Calculated properties

When a neutral Ge-on-Si antisite (site 1 of 2) in Sn2Si3Ge5 (Cm) (30-atom cell, from the pure elements) is calculated with SevenNet-0 (machine-learned potential), the formation energy is 0.03 eV.

When the neutral selenium vacancy (site 3 of 3) in Mo₂Se₃Te (#156) (24-atom cell, from the pure elements) is calculated with PET-OMat-S+D3(BJ) (machine-learned potential), the formation energy is 3.42 eV.

When the neutral tellurium vacancy (site 1 of 4) in Mo₃WTe₈ (#187) (36-atom cell, from the pure elements) is calculated with PET-OMat-S (machine-learned potential) (remark: doubtful: it includes the strain energy of another functional's geometry), the formation energy is 2.07 eV.

When a neutral O vacancy in rutile SnO2 (P42/mnm) (24-atom cell, Sn-rich) is calculated with PET-OMat-S (machine-learned potential), the formation energy is 1.50 eV.

When the neutral chlorine vacancy (site 1 of 3) in RbTl₅Cl₅Br (#47) (24-atom cell, from the pure elements) is calculated with PBE, the formation energy is 3.22 eV.

We ran PBEsol on neutral hafnium on the tantalum site (site 1 of 3) in Ta₃ZrHf₂N₆ (#156) (48-atom cell, from the pure elements) and found that its formation energy is -1.07 eV.

We ran r2SCAN on the neutral magnesium vacancy (next to 2 Se and 2 Te) in Mg₃SeTe₂ (#119) (30-atom cell, from the pure elements) and found that its formation energy is 4.59 eV.

When the neutral lithium vacancy (8-fold site) in In₂AgLi₂ (#160) (35-atom cell, from the pure elements) is calculated with PBE+D3 (remark: doubtful: it includes the strain energy of another functional's geometry), the formation energy is 0.66 eV.

We ran PBE on the neutral arsenic vacancy (site 2 of 3) in GaIn₄P₂As₃ (#8) (30-atom cell, from the pure elements) (remark: doubtful) and found that its formation energy is 2.71 eV.

We ran PET-OMat-S (machine-learned potential) on a neutral N vacancy (site 3 of 8) in SnGe3Si2N8 (Pm) (42-atom cell, from the pure elements) and found that its formation energy is 3.74 eV.

We ran PET-OMat-S (machine-learned potential) on the neutral indium vacancy in AlInCu₂O₄ (#58) (32-atom cell, from the pure elements) and found that its formation energy is 5.21 eV.

We ran PBEsol on the neutral barium vacancy (site 2 of 2) in Sn₂ZrBa₃O₉ (#164) (45-atom cell, from the pure elements) and found that its formation energy is 8.98 eV.

When a neutral Li vacancy (next to 4 Li and 4 Sb) in Li3Sb (Fm-3m) (32-atom cell, Li-rich) is calculated with PW91 (remark: doubtful), the formation energy is 1.04 eV.

We ran PET-OMat-S (machine-learned potential) on the neutral carbon vacancy in 3C-silicon carbide (#216) (54-atom cell, Si-rich) and found that its formation energy is 3.02 eV.

When neutral magnesium on the zinc site in ZnMg₃O₄ (#221) (32-atom cell, from the pure elements) is calculated with MACE-MPA-0+D3(BJ) (machine-learned potential), the formation energy is -2.89 eV.

We ran LDA on the neutral titanium vacancy in MoTiSe₂Te₂ (#156) (24-atom cell, from the pure elements) (remark: doubtful: it includes the strain energy of another functional's geometry) and found that its formation energy is 3.49 eV.

When a neutral Pb vacancy in PbF2 (R-3m) (under -3% of biaxial strain in the (111) plane, 24-atom cell, Pb-rich) is calculated with PBE (remark: doubtful: it includes the strain energy of another functional's geometry), the formation energy is 5.03 eV.

We ran PBEsol on a neutral Nb vacancy in δ′-NbN (P63/mmc) (36-atom cell, N-rich) and found that its formation energy is -0.39 eV.

When a neutral Sb vacancy (next to 1 Al and 3 Ga) in GaAlSb2 (R3m) (28-atom cell, from the pure elements) is calculated with PBEsol (remark: doubtful: it includes the strain energy of another functional's geometry), the formation energy is 3.17 eV.

When neutral hydrogen at an interstitial site in lanthanum tantalate (#36) (24-atom cell, from the pure elements) is calculated with PBEsol, the formation energy is 1.21 eV.

When neutral fluorine at an interstitial site in MoTiS₂Se₂ (#156) (24-atom cell, from the pure elements) is calculated with r²SCAN+D3(BJ), the formation energy is -2.51 eV.

When the neutral molybdenum vacancy (site 4 of 4) in Mo₄Se₃Te₅ (#8) (24-atom cell, from the pure elements) is calculated with rVV10, the formation energy is 3.48 eV.

When neutral germanium on the tungsten site in TiWSiGe (#25) (32-atom cell, from the pure elements) is calculated with r²SCAN+rVV10 (remark: doubtful: it includes the strain energy of another functional's geometry), the formation energy is 1.09 eV.

When a neutral W-on-Al antisite (site 5 of 5) in WMoAl10 (P312) (36-atom cell, from the pure elements) is calculated with LDA (remark: doubtful: it includes the strain energy of another functional's geometry), the formation energy is 1.12 eV.

When a neutral tellurium interstitial in Al₂CTe (#160) (28-atom cell, from the pure elements) is calculated with PBEsol, the formation energy is 1.15 eV.

We ran r2SCAN on a neutral Ti vacancy (site 1 of 2) in Zr2Ti3N5 (R-3m) (40-atom cell, from the pure elements) (remark: doubtful: it includes the strain energy of another functional's geometry) and found that its formation energy is 3.50 eV.

We ran SevenNet-l3i5 (machine-learned potential) on a neutral S-on-Ni antisite in NiS (P-3m1) (36-atom cell, Ni-rich) and found that its formation energy is 2.99 eV.

When a neutral Se vacancy (next to 3 Cd and 1 Zn) in CdZnSe2 (R3m) (under +2% of biaxial strain in the (0001) plane ({111} on the underlying cubic axes), 28-atom cell, from the pure elements) is calculated with PBE+D3 (remark: doubtful: it includes the strain energy of another functional's geometry), the formation energy is 2.27 eV.

We ran TPSS on a neutral Se vacancy (site 3 of 5) in Nb2W2Se5Te3 (P3m1) (36-atom cell, from the pure elements) (remark: doubtful: it includes the strain energy of another functional's geometry) and found that its formation energy is 3.53 eV.

We ran PBE+D3(BJ) on a neutral Mg vacancy in cubic perovskite RbMgF3 (Pm-3m) (40-atom cell, from the pure elements) (remark: doubtful: it includes the strain energy of another functional's geometry) and found that its formation energy is 12.62 eV.

When a neutral Ti vacancy (site 3 of 3) in Ti3MoAl8 (Amm2) (36-atom cell, from the pure elements) is calculated with PET-OMat-S (machine-learned potential), the formation energy is 1.46 eV.

We ran PET-OMat-S (machine-learned potential) on a neutral tellurium interstitial in Hg₂CdSeTe₂ (#156) (24-atom cell, from the pure elements) and found that its formation energy is 1.05 eV.